Simulation summary

- FeAl3 (Cmcm): r²SCAN Fe 3d projected DOS at the Fermi level (states/eV per Fe atom) 0.79, Al 3p projected DOS at the Fermi level (states/eV per Al atom) 0.15